formula	space group	case	observed	functional	static dielectric constant κ
NaBiTi2O6	R3	+0.8% uniaxial strain along [0001]	unstrained Bi0.5Na0.5TiO3 (alloy, R3c): static permittivity = 302.6 (ceramic, at 1 kHz)	r2SCAN	76